DFT results

Calculations on rhombohedral copper scandium oxide with HSE yield a magnetization M of 0.00 μB/atom.
With r2SCAN+rVV10, we obtain for Ag$_2$HgSiTe$_2$Se$_2$ (space group C2) a wavenumber of the lowest optical phonon at the Γ point of 20 1/cm, a highest Γ-point phonon frequency including LO–TO splitting of 424 1/cm and a mean polar phonon frequency of 34 1/cm.
Calculations on Ba$_4$Bi$_2$Cd$_2$O$_{10}$(O$_2$) (space group Amm2) with r2SCAN+rVV10 yield a transport spin polarisation P$_t$ (negative for minority spin) of 0.00 %, a Fermi velocity (RMS average) of 1.89 10⁵ m/s, a minimum plasma energy ħω_p over all directions of 0.81 eV, a ρ$_{0λ}$ of 154.7 10⁻¹⁶ Ω m², a best-axis resistivity scaling figure of merit ρ$_0$ × λ of 131.7 10⁻¹⁶ Ω m² and a highest ρλ among the transport axes of 224.7 10⁻¹⁶ Ω m².
Calculations on Ga$_3$Al (space group Pm-3m) with GGA-PBEsol yield a magnetization M of 0.00 μB/atom.
With HSE, we obtain for Sn4MoO11 (space group P-1) a computed band-gap energy of 3.34 eV.
Calculations on RbTlHg$_2$Cl$_6$ (space group P4/mmm) with HSEsol yield a volume of 27.0 A^3/atom.
With r2SCAN+U with independent particles and r2SCAN+U's gap, we obtain for CuFeO$_2$ (cuprous ferrite) (space group Pna2$_1$) a spread in the absorption edge across light polarizations of 0.01 eV, an independent-particle electronic dielectric constant of 7.76, an α(589 nm) of 23.96 per μm and a theoretical maximum solar cell efficiency for a film 30 nm thick of 16.7 %.
Calculations on CaV4O11 (space group C2/m) with r²SCAN yield a shear modulus G of 23 GPa and an elastic modulus (E) of 55 GPa.
Calculations on Bi$_3$Sb$_6$Te (space group R3m) with r2SCAN+rVV10, from the Fermi surface yield a mean plasma frequency of 4.67 eV.
Calculations on Tl2Si2O5 (space group Fm-3m) with HSE yield a computed direct band gap of 4.03 eV, a ρ of 4.72 g/cc and a ΔE vs. competing phases of -19 meV atom⁻¹.
Calculations on Mo(SO$_4$)S (space group P4/nmm) with r2SCAN+U yield a ρ of 3.67 g/cc and a ΔE vs. competing phases of 115 meV atom⁻¹.
Calculations on KNiF$_5$ (space group P2$_1$2$_1$2$_1$) with r²SCAN yield a formation energy from the elements of -2.19 eV atom⁻¹.